Within harmonic transition-state theory on r²SCAN+rVV10//rev-vdW-DF2, SiH3Cl(a) → SiH3(a) + Cl(a) on Si-terminated t-WSi2(112) predosed to a coverage of 16.9 F atoms/nm² (lateral cell area: 1.24 nm²) (remark: the same calculation in rev-vdW-DF2 missed its lab check on clean surfaces' barriers; the surface itself rearranges; the layer has a lower arrangement that the search missed; the layer rearranges into a higher form than its reference, and a lower one may exist; may include a further rebuilding of the surface) is found to have a log10 of the forward rate constant in s⁻¹ (200 °C) of -33.8, a log10 of the forward rate constant in s⁻¹ (300 °C) of -25.9 and a log10 of the forward rate constant in s⁻¹ (400 °C) of -20.4.
Within transition-state theory on r²SCAN+rVV10, one HF molecule in amorphous Si44O66 cell representing SiOₓ at x = 1.5 (at one cell's bottleneck, in a ring of 7 Si and 5 O atoms, centred 2.05 Å from the nearest atom of the undisturbed glass, closest contact H to O 1.43 Å) (remark: not checked against measurements; the glass is a bond-switching model; may hold only below about 10^2 Pa; uncertain by an order of magnitude or more; a real film may be far more permeable) is found to have a log10 of the permeability in mol/(m s Pa) (that cell's, dilute gas, 25 °C) of -19.2.